First-principles data

Crystal  Space group  Theory  Remark  Result
monoclinic lead zirconium titanium oxide Pb3Zr2TiO9  Pm  PBE  -  hole effective mass (harmonic mean over directions) 0.543 m0
tetragonal lanthanum scandium aluminum oxide La2ScAlO6  P4/mmm  PBEsol  doubtful: it includes the strain energy of another functional's geometry  formation enthalpy -3.36 eV atom⁻¹